Relaxed structures from a DFT study of these cases:
- O on C's site with added H near the interface of nitrided SiO2 on the polar faces of 4H-SiC
- O on C's site near the interface of nitrided SiO2 on the polar faces of 4H-SiC

They can include metastable forms and reference structures, such as a clean host or a free molecule. Learned potentials proposed many of the starting structures, and made any amorphous part.

A periodic cell (C82H3N13O63Si122), relaxed in r2SCAN:
283
Lattice="11.0972 0 0 -0.4268 11.089 0 -0.4669 -0.38 26.8402" pbc="T T T"
C 8.016 0.713 0.54
C 2.055 2.069 0.714
C 3.316 7.299 0.693
C 0.239 7.958 0.688
C 10.159 2.95 0.796
C 6.371 6.527 0.752
N 5.036 1.392 0.919
C 1.245 5.068 0.867
N 8.411 8.795 0.88
N 5.438 9.577 0.859
N 2.481 10.261 0.938
N 10.575 10.98 0.896
N 7.128 3.625 0.965
N 4.224 4.299 0.971
N 9.285 5.836 1.006
Si 7.138 10.016 1.245
Si 9.761 1.145 1.306
Si 6.713 1.919 1.343
Si 5.059 7.864 1.276
Si 2.025 8.562 1.331
Si 10.08 9.298 1.296
Si 1.608 0.334 1.361
Si 3.788 2.602 1.358
Si 0.793 3.342 1.427
Si 8.81 4.149 1.43
Si 5.874 4.79 1.434
Si 2.974 5.527 1.428
Si 8.083 7.087 1.399
Si 4.171 10.77 1.355
Si -0.124 6.261 1.472
C 1.612 0.388 3.249
C 9.721 1.145 3.212
C 6.747 1.875 3.229
C 5.027 7.784 3.192
C 2.026 8.51 3.228
C 10.163 9.249 3.211
C 7.17 10.037 3.17
C 4.179 10.747 3.241
C 3.744 2.606 3.255
C 0.778 3.344 3.296
C 8.867 4.102 3.298
C 5.888 4.84 3.3
C 2.913 5.578 3.297
C -0.084 6.3 3.324
C 8.014 7.068 3.276
Si 8.877 10.497 3.84
Si 6.325 0.156 3.85
Si 3.32 0.884 3.884
Si 0.338 1.613 3.891
Si 8.446 2.366 3.882
Si 5.459 3.101 3.893
Si 2.485 3.843 3.915
Si 10.583 4.573 3.928
Si 7.59 5.34 3.92
Si 4.615 6.074 3.903
Si 1.626 6.804 3.917
Si 9.724 7.55 3.909
Si 6.733 8.309 3.852
Si 3.744 9.017 3.855
Si 0.759 9.75 3.879
C 6.343 0.158 5.732
C 8.883 10.489 5.747
C 3.33 0.887 5.775
C 0.347 1.612 5.79
C 8.459 2.366 5.775
C 5.464 3.104 5.783
C 2.478 3.851 5.801
C 10.587 4.582 5.809
C 7.589 5.335 5.801
C 4.609 6.073 5.791
C 1.624 6.816 5.814
C 9.722 7.548 5.798
C 6.728 8.293 5.763
C 3.75 9.019 5.76
C 0.766 9.748 5.782
Si 4.214 10.753 6.347
Si 1.634 0.372 6.42
Si 9.732 1.119 6.391
Si 6.753 1.874 6.391
Si 3.755 2.613 6.406
Si 0.771 3.342 6.419
Si 8.869 4.097 6.404
Si 5.88 4.834 6.416
Si 2.905 5.581 6.424
Si -0.092 6.319 6.42
Si 8.009 7.06 6.416
Si 5.023 7.794 6.407
Si 2.052 8.545 6.444
Si 10.158 9.269 6.417
Si 7.174 10.012 6.382
C 4.279 10.771 8.188
C 1.656 0.354 8.319
C 9.734 1.11 8.273
C 6.759 1.888 8.28
C 3.751 2.617 8.289
C 0.767 3.339 8.308
C 8.859 4.103 8.278
C 5.867 4.832 8.307
C 2.898 5.583 8.31
C -0.1 6.326 8.3
C 8.003 7.052 8.312
C 5.013 7.786 8.301
C 10.158 9.268 8.318
C 7.184 10.003 8.276
C 2.059 8.563 8.364
Si 8.018 0.639 8.918
Si 5.052 1.399 8.887
Si 2.059 2.066 8.912
Si 10.116 2.845 8.87
Si 7.158 3.61 8.926
Si 4.158 4.34 8.948
Si 1.183 5.099 8.904
Si 9.29 5.817 8.935
Si 6.286 6.556 8.94
Si 8.444 8.777 8.935
Si 5.481 9.505 8.893
Si -0.072 -0.102 8.951
Si 3.301 7.31 8.974
Si 0.332 8.041 8.97
Si 2.66 10.305 8.967
C 10.073 2.833 10.722
C 7.962 0.639 10.817
C 4.997 1.403 10.781
C 2.034 1.99 10.789
C 7.128 3.604 10.823
C 1.155 5.085 10.771
C 9.246 5.791 10.841
C 6.248 6.548 10.84
C 8.394 8.772 10.832
C 5.43 9.476 10.793
C -0.183 -0.097 10.858
C 4.124 4.339 10.861
C 3.23 7.336 10.896
C 0.219 7.975 10.881
Si 0.721 3.305 11.175
Si 4.094 10.723 11.223
Si 9.657 1.151 11.443
Si 6.681 1.881 11.422
Si 8.845 4.059 11.443
Si 7.965 7.045 11.443
Si 7.102 10.001 11.438
O 1.854 10.074 11.409
Si 3.692 2.591 11.46
Si 5.848 4.823 11.479
Si 2.823 5.552 11.512
Si -0.159 6.24 11.507
Si 4.967 7.772 11.493
Si 10.073 9.266 11.494
Si 1.418 0.391 11.647
Si 1.838 8.415 11.624
C 0.699 3.31 12.902
C 4.046 10.692 13.226
C 9.678 1.169 13.348
C 6.639 1.879 13.289
C 7.967 7.053 13.311
C 7.068 10.005 13.322
C 3.657 2.601 13.367
C 8.865 4.039 13.366
C 5.876 4.827 13.396
C 4.938 7.724 13.419
C 10.073 9.302 13.408
C 2.797 5.49 13.452
C -0.163 6.232 13.469
C 1.906 8.421 13.464
C 1.509 0.43 13.577
Si 6.182 0.147 13.882
Si 8.353 2.348 13.929
Si 2.183 3.721 13.904
Si -0.415 4.374 13.92
Si 7.631 5.324 13.935
Si 3.637 8.977 13.919
Si 8.756 10.547 13.948
Si 3.288 0.872 13.976
Si 0.298 1.847 13.963
Si 5.387 3.12 13.984
Si 9.642 7.57 13.979
Si 6.666 8.266 13.972
Si 4.529 5.959 14.064
Si 1.53 6.69 14.144
Si 0.667 9.727 14.129
C 0.69 3.314 15.226
H 6.689 8.272 15.453
N 6.235 0.381 15.641
O 3.603 0.938 15.6
O 8.321 2.169 15.569
O 7.927 5.441 15.551
O 3.456 8.965 15.554
O 8.5 10.716 15.583
N 5.339 3.09 15.747
O 4.544 5.679 15.707
N 9.482 7.758 15.693
N 1.611 6.773 15.91
N 0.703 9.413 15.869
Si 7.85 0.723 16.175
Si 5.011 1.443 16.271
H 0.673 3.301 16.315
Si 2.117 8.429 16.312
Si 8.959 6.304 16.453
Si 4.994 4.483 16.737
O 10.329 5.43 16.738
Si 10.443 8.754 16.736
Si 0.584 6.24 17.218
O 6.104 5.152 17.728
O 7.827 0.828 17.755
O 3.896 3.918 17.833
O 8.192 6.763 17.77
O -0.002 7.667 17.765
O 2.585 8.411 17.838
O 4.863 1.49 17.889
O 9.711 9.669 17.851
Si 6.848 6.332 18.544
O 1.147 5.638 18.636
Si 3.972 2.569 18.743
O 5.925 7.655 18.717
O 0.264 0.633 18.813
O 2.485 1.982 18.952
Si 9.982 10.468 19.226
Si 7.581 0.376 19.276
Si 2.45 8.844 19.374
O 6.001 10.32 19.358
O 2.058 10.413 19.38
Si 1.701 0.731 19.561
O 8.98 -0.213 19.787
Si 5.51 8.816 19.771
O 7.417 5.8 19.954
Si 0.667 6.367 20.045
O 3.921 8.761 20.025
O 7.375 1.737 20.12
O 10.127 6.207 20.127
O 1.408 7.832 20.108
O 4.605 2.771 20.208
O -0.407 9.812 20.569
Si 8.792 5.508 20.759
O 8.914 3.879 20.857
O 1.397 0.867 21.161
O 6.202 8.424 21.171
Si 7.894 2.702 21.327
O 1.185 5.642 21.402
Si 5.113 2.607 21.731
Si 0.196 10.678 21.829
O 6.527 3.389 21.886
O 7.604 10.399 22.147
O 5.441 1.072 22.159
O 8.578 6.121 22.23
O 8.62 1.822 22.481
Si 6.606 9.193 22.518
O 3.969 3.121 22.736
O 10.52 0.057 22.779
O 1.258 9.914 22.791
Si 8.958 0.32 22.99
Si 1.296 5.78 23.004
O 5.327 9.816 23.277
O 2.36 6.916 23.438
Si 5.288 0.245 23.544
Si 7.739 6.6 23.503
O 7.346 8.153 23.464
O 1.829 4.373 23.566
O 6.408 5.693 23.667
O -0.092 6.142 23.736
O 3.723 0.225 23.865
Si 3.189 3.661 24.034
Si 2.039 10.358 24.15
O 8.609 0.005 24.556
O 4.603 7.316 24.683
O 6.143 0.889 24.783
O 4.21 4.677 24.772
Si 5.306 5.859 24.826
O 8.645 6.528 24.82
Si 3.006 7.523 24.782
O 2.579 9.056 24.916
O 1.515 0.129 25.126
O 2.67 2.527 25.064
Si 10.14 6.056 25.101
O -0.032 2.161 25.204
O 8.296 2.369 25.341
Si 7.612 0.874 25.508
O 10.009 4.472 25.46
Si 1.443 1.652 25.679
Si 9.759 2.914 25.818
O 2.548 6.707 26.117
O -0.268 7.152 26.119
O 6.144 5.866 26.202
H 0.821 4.695 26.617

A periodic cell (C82H3N13O63Si122, charge +1, net moment 1 μB), relaxed in r2SCAN:
283
Lattice="11.0972 0 0 -0.4268 11.089 0 -0.4669 -0.38 26.8402" pbc="T T T"
C 7.993 0.695 0.548
C 2.033 2.051 0.717
C 3.292 7.28 0.693
C 0.215 7.94 0.686
C 10.136 2.932 0.8
C 6.349 6.506 0.754
N 5.013 1.37 0.929
C 1.222 5.048 0.869
N 8.383 8.779 0.89
N 5.413 9.559 0.869
N 2.457 10.242 0.947
N 10.551 10.963 0.903
N 7.102 3.599 0.977
N 4.201 4.275 0.977
N 9.257 5.815 1.011
Si 9.737 1.129 1.308
Si 5.035 7.844 1.273
Si 2.001 8.542 1.329
Si 10.054 9.281 1.294
Si 7.112 10.001 1.25
Si 1.584 0.317 1.359
Si 6.689 1.894 1.351
Si 3.764 2.58 1.361
Si 0.771 3.322 1.427
Si 8.784 4.127 1.431
Si 5.85 4.769 1.434
Si 2.952 5.506 1.423
Si 8.056 7.068 1.401
Si 4.147 10.751 1.359
Si -0.151 6.241 1.464
C 9.694 1.126 3.22
C 6.719 1.849 3.247
C 5.002 7.763 3.196
C 2 8.488 3.232
C 10.134 9.231 3.214
C 7.138 10.021 3.187
C 1.587 0.369 3.255
C 3.72 2.582 3.263
C 0.753 3.323 3.3
C 8.839 4.079 3.303
C 5.864 4.819 3.305
C 2.89 5.554 3.296
C -0.112 6.278 3.32
C 7.988 7.048 3.28
C 4.151 10.725 3.252
Si 8.846 10.479 3.843
Si 6.287 0.132 3.872
Si 3.295 0.861 3.889
Si 0.311 1.593 3.89
Si 8.416 2.345 3.89
Si 5.434 3.081 3.898
Si 2.461 3.819 3.911
Si 10.555 4.551 3.922
Si 7.565 5.32 3.92
Si 4.591 6.054 3.9
Si 1.599 6.775 3.901
Si 9.698 7.53 3.903
Si 6.708 8.289 3.854
Si 3.72 8.995 3.854
Si 0.73 9.73 3.871
C 6.29 0.13 5.78
C 3.3 0.863 5.794
C 0.315 1.593 5.797
C 8.422 2.343 5.79
C 5.438 3.084 5.793
C 2.454 3.824 5.801
C 10.557 4.559 5.807
C 7.565 5.317 5.805
C 4.588 6.054 5.793
C 1.595 6.777 5.797
C 9.697 7.53 5.796
C 6.704 8.275 5.769
C 3.722 8.993 5.769
C 0.738 9.727 5.779
C 8.847 10.474 5.757
Si 1.598 0.355 6.406
Si 9.699 1.102 6.397
Si 6.716 1.854 6.411
Si 3.733 2.593 6.41
Si 0.744 3.326 6.412
Si 8.84 4.077 6.406
Si 5.859 4.816 6.417
Si 2.885 5.551 6.409
Si -0.121 6.294 6.405
Si 7.987 7.043 6.413
Si 5.006 7.773 6.407
Si 2.018 8.496 6.397
Si 10.124 9.252 6.407
Si 7.141 9.99 6.398
Si 4.159 10.72 6.388
C 1.618 0.336 8.332
C 9.703 1.099 8.284
C 6.712 1.857 8.308
C 3.733 2.595 8.298
C 0.742 3.326 8.3
C 8.833 4.086 8.284
C 5.853 4.815 8.311
C 2.884 5.548 8.295
C -0.125 6.304 8.29
C 7.989 7.042 8.312
C 5.004 7.768 8.308
C 2.02 8.488 8.312
C 10.129 9.261 8.31
C 7.142 9.99 8.299
C 4.166 10.716 8.302
Si 7.993 0.626 8.934
Si 5.002 1.366 8.924
Si 2.038 2.076 8.911
Si 10.096 2.837 8.874
Si 7.135 3.59 8.935
Si 4.151 4.318 8.949
Si 1.169 5.089 8.895
Si 9.273 5.804 8.932
Si 6.284 6.538 8.942
Si 3.307 7.255 8.945
Si 0.295 8.02 8.934
Si 8.423 8.768 8.94
Si 5.448 9.479 8.935
Si 2.486 10.185 8.86
Si -0.109 -0.109 8.953
C 10.076 2.849 10.727
O 2.715 9.955 10.655
C 7.971 0.639 10.834
C 4.953 1.343 10.823
C 2.024 2.101 10.775
C 7.128 3.596 10.834
C 1.163 5.127 10.761
C 9.277 5.816 10.839
C 6.282 6.541 10.842
C 0.306 8.062 10.845
C 8.428 8.784 10.838
C 5.438 9.473 10.843
C -0.135 -0.078 10.862
C 4.147 4.319 10.862
C 3.297 7.249 10.861
Si 0.708 3.367 11.18
Si 6.684 1.873 11.445
Si 7.993 7.056 11.447
Si 4.203 10.712 11.447
Si 9.68 1.168 11.456
Si 3.688 2.603 11.482
Si 8.857 4.077 11.452
Si 5.862 4.822 11.489
Si 2.847 5.526 11.501
Si -0.117 6.296 11.496
Si 5.003 7.74 11.502
Si 2.005 8.427 11.476
Si 10.121 9.3 11.492
Si 7.137 10.002 11.463
Si 1.421 0.574 11.681
C 0.708 3.357 12.908
C 6.657 1.897 13.31
C 7.989 7.075 13.31
C 1.967 8.539 13.335
C 7.096 10.022 13.346
C 4.09 10.718 13.314
C 9.696 1.197 13.352
C 3.666 2.627 13.386
C 8.883 4.072 13.373
C 5.892 4.843 13.402
C 2.816 5.523 13.435
C -0.137 6.288 13.443
C 4.963 7.733 13.42
C 10.102 9.335 13.395
C 1.528 0.477 13.603
Si 6.236 0.174 13.942
Si 8.377 2.379 13.942
Si 2.19 3.765 13.918
Si -0.395 4.427 13.925
Si 7.647 5.351 13.942
Si 3.678 8.992 13.928
Si 3.305 0.911 14.022
Si 0.307 1.895 13.974
Si 5.404 3.142 14.006
Si 9.663 7.608 13.973
Si 6.692 8.278 13.985
Si 8.787 10.576 13.961
Si 4.543 5.973 14.072
Si 1.558 6.753 14.086
Si 0.697 9.774 14.092
C 0.708 3.377 15.235
H 6.697 8.274 15.465
O 3.471 8.963 15.544
O 3.634 0.965 15.635
O 8.353 2.202 15.579
O 7.937 5.48 15.553
O 8.537 10.751 15.593
N 6.276 0.41 15.683
O 4.54 5.688 15.708
N 9.491 7.804 15.68
N 5.362 3.112 15.762
N 0.733 9.439 15.823
N 1.628 6.82 15.857
Si 7.898 0.758 16.207
Si 5.045 1.473 16.307
H 0.694 3.366 16.323
Si 2.13 8.456 16.312
Si 8.97 6.351 16.45
O 10.344 5.476 16.705
Si -0.629 8.799 16.713
Si 5.006 4.506 16.753
Si 0.605 6.275 17.184
O 6.125 5.184 17.718
O 0.035 7.708 17.726
O 7.878 0.867 17.782
O 3.913 3.939 17.846
O 8.208 6.807 17.767
O 2.606 8.433 17.829
O 9.76 9.718 17.833
O 4.895 1.522 17.919
Si 6.865 6.361 18.544
O 1.159 5.668 18.601
O 5.934 7.677 18.71
O 0.269 0.674 18.845
Si 3.991 2.596 18.772
O 2.508 2 18.976
Si 10.004 10.489 19.234
Si 7.603 0.387 19.296
O 6.011 10.343 19.344
Si 2.461 8.864 19.371
O 2.059 10.429 19.362
Si 1.715 0.751 19.582
O 8.989 -0.239 19.793
Si 5.522 8.84 19.767
O 7.436 5.81 19.941
Si 0.682 6.376 20.03
O 3.932 8.786 20.02
O 7.402 1.741 20.147
O 10.142 6.212 20.111
O 1.421 7.841 20.09
O 4.63 2.808 20.229
O -0.383 9.818 20.565
Si 8.807 5.519 20.758
O 8.927 3.892 20.87
O 1.423 0.863 21.184
O 6.22 8.443 21.16
Si 7.917 2.712 21.353
O 1.198 5.651 21.389
Si 5.13 2.615 21.752
Si 0.209 10.673 21.839
O 6.547 3.387 21.918
O 5.441 1.07 22.161
O 8.578 6.142 22.221
O 7.596 10.421 22.162
O 8.65 1.834 22.504
Si 6.607 9.203 22.518
O 10.526 0.044 22.783
O 3.982 3.115 22.757
O 1.262 9.897 22.799
Si 8.969 0.324 23.005
Si 1.299 5.777 22.995
O 5.314 9.808 23.268
O 2.358 6.913 23.442
Si 5.279 0.237 23.54
Si 7.733 6.608 23.496
O 7.343 8.162 23.465
O 1.831 4.367 23.55
O 6.399 5.704 23.664
O -0.093 6.127 23.729
O 3.717 0.222 23.871
Si 3.185 3.658 24.041
Si 2.037 10.349 24.158
O 8.618 0.006 24.572
O 4.595 7.313 24.712
O 6.135 0.871 24.786
O 4.201 4.676 24.784
Si 5.301 5.855 24.829
O 8.639 6.522 24.813
Si 2.996 7.517 24.79
O 2.574 9.05 24.934
O 1.508 0.121 25.13
O 2.651 2.53 25.074
Si 10.132 6.045 25.09
O -0.051 2.148 25.21
O 8.272 2.365 25.353
Si 7.6 0.864 25.511
O 9.994 4.463 25.464
Si 1.427 1.644 25.677
Si 9.739 2.905 25.818
O 2.524 6.693 26.12
O -0.283 7.137 26.119
O 6.141 5.846 26.208
H 0.797 4.672 26.618

A periodic cell (C82H3N13O63Si122, charge +1, net moment 1 μB), relaxed in r2SCAN:
283
Lattice="11.0972 0 0 -0.4268 11.089 0 -0.4669 -0.38 26.8402" pbc="T T T"
C 7.985 0.703 0.534
C 2.026 2.06 0.705
C 6.343 6.515 0.745
C 3.287 7.288 0.682
C 0.209 7.949 0.675
C 10.129 2.94 0.787
N 5.006 1.379 0.912
C 1.217 5.06 0.852
N 8.375 8.785 0.875
N 5.407 9.566 0.854
N 2.45 10.251 0.93
N 10.543 10.971 0.887
N 7.096 3.61 0.963
N 4.196 4.285 0.962
N 9.25 5.824 0.999
Si 7.105 10.007 1.236
Si 1.576 0.325 1.343
Si 9.727 1.136 1.292
Si 6.682 1.905 1.335
Si 3.758 2.59 1.345
Si 5.03 7.852 1.261
Si 1.995 8.551 1.315
Si 10.046 9.289 1.279
Si 4.141 10.759 1.342
Si 0.764 3.334 1.41
Si 8.778 4.136 1.419
Si 5.844 4.778 1.423
Si 2.947 5.514 1.411
Si 8.05 7.076 1.391
Si -0.158 6.25 1.452
C 1.577 0.379 3.236
C 9.681 1.134 3.201
C 6.712 1.86 3.23
C 3.715 2.593 3.246
C 4.997 7.771 3.183
C 1.993 8.495 3.215
C 10.125 9.238 3.197
C 7.133 10.027 3.17
C 4.146 10.734 3.233
C 0.747 3.337 3.281
C 8.832 4.088 3.292
C 5.857 4.828 3.295
C 2.885 5.561 3.282
C -0.121 6.286 3.306
C 7.982 7.057 3.271
Si 6.701 8.297 3.844
Si 3.714 9.004 3.837
Si 0.72 9.738 3.849
Si 8.839 10.487 3.829
Si 6.285 0.142 3.851
Si 3.289 0.872 3.866
Si 0.296 1.609 3.861
Si 8.408 2.353 3.876
Si 5.427 3.089 3.885
Si 2.455 3.828 3.898
Si 10.548 4.561 3.911
Si 7.558 5.328 3.91
Si 4.585 6.063 3.89
Si 1.591 6.78 3.884
Si 9.691 7.538 3.892
C 3.716 9.001 5.749
C 8.839 10.479 5.747
C 6.292 0.141 5.751
C 3.293 0.877 5.764
C 0.292 1.616 5.753
C 8.413 2.352 5.779
C 5.433 3.093 5.783
C 2.449 3.833 5.791
C 10.55 4.569 5.799
C 7.559 5.324 5.798
C 4.581 6.063 5.786
C 1.587 6.779 5.773
C 9.69 7.537 5.787
C 6.697 8.282 5.762
C 0.725 9.735 5.751
Si 1.575 0.379 6.345
Si 9.691 1.11 6.379
Si 6.709 1.859 6.4
Si 3.728 2.599 6.396
Si 0.737 3.334 6.395
Si 8.834 4.084 6.397
Si 5.853 4.824 6.409
Si 2.877 5.563 6.4
Si -0.126 6.304 6.397
Si 7.98 7.05 6.405
Si 4.995 7.784 6.399
Si 2.007 8.502 6.368
Si 10.119 9.258 6.394
Si 7.131 9.999 6.388
Si 4.157 10.733 6.353
C 1.564 0.388 8.224
C 4.181 10.74 8.245
C 9.694 1.102 8.273
C 6.707 1.862 8.305
C 3.732 2.6 8.292
C 0.74 3.334 8.292
C 8.829 4.089 8.279
C 5.847 4.823 8.308
C 2.878 5.565 8.294
C -0.13 6.311 8.287
C 7.981 7.047 8.309
C 4.99 7.782 8.307
C 1.999 8.482 8.266
C 10.124 9.262 8.305
C 7.127 9.994 8.298
Si 2.444 10.238 8.663
Si -0.106 -0.105 8.921
Si 7.989 0.628 8.925
Si 4.998 1.362 8.922
Si 2.035 2.07 8.88
Si 10.095 2.837 8.862
Si 7.131 3.593 8.928
Si 4.144 4.328 8.941
Si 1.165 5.094 8.885
Si 9.268 5.807 8.925
Si 6.271 6.549 8.937
Si 3.284 7.287 8.94
Si 0.299 8.026 8.934
Si 8.412 8.773 8.932
Si 5.416 9.501 8.927
C 10.089 2.832 10.718
C -0.068 -0.111 10.85
C 7.994 0.629 10.833
C 4.963 1.341 10.839
C 2.058 2.021 10.762
C 7.13 3.593 10.831
C 1.167 5.098 10.755
C 9.274 5.808 10.836
C 6.268 6.55 10.842
C 8.405 8.784 10.837
C 5.366 9.495 10.85
C 4.14 4.335 10.861
C 3.265 7.315 10.868
C 0.3 8.047 10.864
Si 0.732 3.322 11.16
O 2.403 10.235 11.314
Si 9.716 1.145 11.446
Si 8.865 4.063 11.442
Si 7.986 7.049 11.445
Si 6.702 1.866 11.451
Si 3.703 2.607 11.481
Si 5.863 4.824 11.486
Si 2.836 5.546 11.502
Si -0.117 6.271 11.498
Si 4.984 7.752 11.509
Si 10.108 9.28 11.494
Si 7.111 10.006 11.466
Si 4.173 10.742 11.545
Si 1.553 0.427 11.605
Si 1.964 8.449 11.578
C 0.737 3.321 12.887
C 9.726 1.17 13.345
C 6.682 1.882 13.32
C 7.997 7.058 13.31
C 3.689 2.611 13.39
C 8.9 4.05 13.361
C 5.903 4.832 13.4
C 2.823 5.505 13.44
C 4.967 7.723 13.431
C 1.964 8.476 13.423
C 10.112 9.312 13.403
C 7.106 10.009 13.354
C 4.142 10.714 13.401
C 1.585 0.422 13.544
C -0.127 6.254 13.453
Si 0.345 1.85 13.937
Si 8.406 2.36 13.938
Si 2.211 3.738 13.907
Si -0.378 4.386 13.909
Si 7.662 5.331 13.937
Si 6.268 0.165 13.984
Si 5.427 3.131 14.01
Si 9.672 7.58 13.977
Si 6.701 8.261 13.989
Si 3.691 8.974 13.977
Si 8.802 10.554 13.963
Si 3.337 0.9 14.055
Si 4.553 5.959 14.072
Si 1.562 6.717 14.126
Si 0.706 9.738 14.12
C 0.729 3.314 15.213
O 7.953 5.45 15.549
H 6.71 8.258 15.469
O 8.397 2.194 15.575
O 3.484 8.94 15.592
O 8.557 10.742 15.595
N 6.311 0.417 15.718
O 3.646 0.977 15.67
O 4.548 5.68 15.707
N 9.502 7.774 15.685
N 5.385 3.11 15.766
N 1.631 6.788 15.892
N 0.732 9.424 15.854
Si 7.936 0.761 16.223
Si 5.072 1.476 16.329
H 0.709 3.294 16.301
Si 2.13 8.43 16.338
Si 8.984 6.317 16.452
O 10.357 5.441 16.712
Si -0.634 8.773 16.731
Si 5.013 4.502 16.754
Si 0.606 6.248 17.211
O 6.126 5.179 17.723
O 0.025 7.681 17.746
O 7.929 0.879 17.797
O 3.91 3.933 17.837
O 8.222 6.776 17.767
O 9.739 9.687 17.847
O 4.925 1.533 17.939
O 2.594 8.407 17.857
Si 6.874 6.355 18.545
O 1.161 5.649 18.626
O 5.955 7.681 18.697
O 0.294 0.638 18.82
Si 3.998 2.601 18.777
O 2.522 1.984 18.974
Si 10.011 10.473 19.234
Si 7.625 0.394 19.305
O 6.036 10.343 19.335
Si 2.475 8.85 19.396
O 2.085 10.418 19.389
Si 1.727 0.736 19.58
O 9.012 -0.223 19.813
Si 5.544 8.839 19.758
O 7.436 5.81 19.947
Si 0.685 6.368 20.049
O 3.956 8.775 20.021
O 10.144 6.217 20.124
O 1.435 7.828 20.117
O 7.406 1.746 20.154
O 4.629 2.837 20.232
O -0.373 9.802 20.562
Si 8.807 5.525 20.767
O 8.928 3.899 20.882
O 6.247 8.441 21.149
O 1.41 0.863 21.175
Si 7.92 2.716 21.361
O 1.196 5.631 21.399
Si 5.128 2.627 21.754
Si 0.209 10.667 21.834
O 6.55 3.389 21.927
O 5.428 1.077 22.147
O 8.574 6.158 22.223
O 7.585 10.433 22.163
O 8.659 1.837 22.507
Si 6.604 9.207 22.511
O 10.524 0.031 22.777
O 3.978 3.126 22.757
O 1.267 9.898 22.792
Si 8.971 0.325 23.005
Si 1.295 5.777 23.003
O 5.295 9.807 23.238
O 2.352 6.92 23.435
Si 5.272 0.238 23.523
Si 7.726 6.62 23.497
O 7.333 8.174 23.471
O 1.825 4.373 23.571
O 6.394 5.711 23.657
O -0.101 6.134 23.724
O 3.713 0.229 23.866
Si 3.184 3.663 24.046
Si 2.035 10.354 24.153
O 8.624 0.007 24.572
O 4.591 7.319 24.701
O 6.137 0.866 24.765
O 4.202 4.68 24.786
Si 5.298 5.862 24.824
O 8.631 6.533 24.814
Si 2.993 7.523 24.782
O 2.574 9.057 24.929
O 1.5 0.126 25.119
O 2.653 2.528 25.071
Si 10.124 6.051 25.085
O -0.056 2.157 25.196
O 8.265 2.369 25.34
Si 7.597 0.866 25.5
O 9.983 4.469 25.452
Si 1.421 1.649 25.667
Si 9.732 2.911 25.805
O 2.521 6.698 26.108
O -0.286 7.144 26.109
O 6.141 5.858 26.199
H 0.794 4.687 26.602
